Simulation summary

reaction Ir(EtCp)* → Ir* + (EtCp)* on Ir(111) | rev-vdW-DF2 (remark: the saddle has no imaginary mode on a rigid slab; DFT didn't follow the whole path) | Ir-C distance in the transition state (breaking bond) 2.42 Å | net Bader charge on the adsorbate in the transition state -0.20 e | zero-point correction to the forward barrier -0.09 eV